First-principles data

According to DFT-PBE, Th2S3-type O3Ti2(001) surface (Pnma, orthorhombic) (16.4 Å thick layer) (remark: doubtful) has a work function of 3.5 eV. As measured, O3Ti2 (R-3c) has a work function of 3.9 eV (single crystal, (10-12) face, UHV cleaved).

According to DFT-r2SCAN, triclinic niobium tantalum vanadium selenide NbTaV2Se8 (P-1, triclinic) has a volume per atom of 21 Å³ per atom.

At the DFT-PBEsol level, orthorhombic GeSi3 (Pmn21, orthorhombic) (+1.5% biaxial strain in the (001) plane) shows a unit cell dimension a of 3.940 Å, a b of 7.883 Å and a lattice parameter c of 5.432 Å.

According to SevenNet-0 (machine-learned potential), monoclinic GeO10SnW2 (Pm, monoclinic) has a bulk modulus B0 of 19 GPa.

According to DFT-PBEsol, monoclinic AlAs4GaIn4Sb2 (C2, monoclinic) has a D_calc of 5.381 g/cc, an avg. NN distance rNN of 2.595 Å, a unit cell dimension a of 6.086 Å, a b of 18.32 Å, a lattice parameter c of 6.086 Å and an angle β between the conventional lattice vectors a and c of 90.37 °.

According to DFT-PBE, a neutral W vacancy in a sheet of SeTeW (36-atom cell, chemical potentials of the pure elements) (remark: doubtful: it includes the strain energy of another functional's geometry) has a formation enthalpy of 4.1 eV.

At the DFT-PBEsol level, CaC2-type BaO2(001) surface (6.8 Å thick layer) shows a surface formation energy of 0.3 J m⁻².

At the rSCAN level, cubic intermetallic Sr4Bi3 (I-43d, cubic) (remark: doubtful) shows an electronic DOS in a window of about ±0.4 eV centered on the Fermi energy of 0.522 states/eV per atom.